Task: estimate the r2SCAN meta-GGA result for Li2Sm2Ge3 (lithium samarium germanide) in #63 (remark: metallic, and in good metals electrons carry most of the heat).
Answer: κel at 300 K from the Wiedemann–Franz relation 11 W/m-K, bulk/shear modulus ratio 1.30, longitudinal sound velocity 4.68 km/s, sound velocity vT (shear mode) 2.89 km/s, average acoustic velocity 3.18 km/s, TD 350 K and minimal lattice thermal conductivity (k_min) 0.79 W/m-K

Task: estimate the r2SCAN meta-GGA result for La3Pd2Cu intermetallic in #11.
Answer: spontaneous magnetization 0.020 T and spin polarisation P(EF) 9 %

Task: estimate the r2SCAN meta-GGA result for ScCuZn in P-62m.
Answer: mean atomic volume 16 Å^3/atom

Task: estimate the r2SCAN shifted to the HSE06 gap result for Li7Nb8O24 (lithium niobium oxide) in #1.
Answer: refractive index extrapolated to infinite wavelength 2.20, ion-clamped dielectric constant 4.82, 589 nm refractive index 2.35, long-wavelength refractive-index anisotropy 0.138, optical anisotropy Δn (589 nm) 0.274 and direct absorption onset at α = 1 μm⁻¹ 2.27 eV

Q: What does r2SCAN+rVV10 give for C10H12CdN2O8S2 in #14?
A: The number of electrons in occupied 2p states per N atom is 3.7, the DOS-weighted average of E − E_VBM over occupied N 2p states is -3.79 eV, the number of electrons in occupied 1s states per H atom is 0.6, the DOS-weighted average of E − E_VBM over occupied H 1s states is -5.64 eV, the number of electrons in occupied 4d states per Cd atom is 10 and the DOS-weighted average of E − E_VBM over occupied Cd 4d states is -5.72 eV.

Q: What does r2SCAN meta-GGA give for Y6PuO12 (yttrium plutonium oxide) in #148?
A: The absolute local spin moment on Pu including SOC is 1.87 Bohr magnetons and the total spin moment M_spin with spin–orbit coupling (SOC) is 1.87 μB per formula unit.

Q: What does HSE06 hybrid DFT give for NH6InP2O6 in #186?
A: The theoretical minimum direct band gap is 6.13 eV and the theoretical E_gap with SO coupling is 6.13 eV.

Q: What does HSE06 hybrid DFT give for Cs2SeF6 in #164?
A: The theoretical minimum direct band gap is 5.75 eV and the theoretical E_gap with SO coupling is 5.44 eV.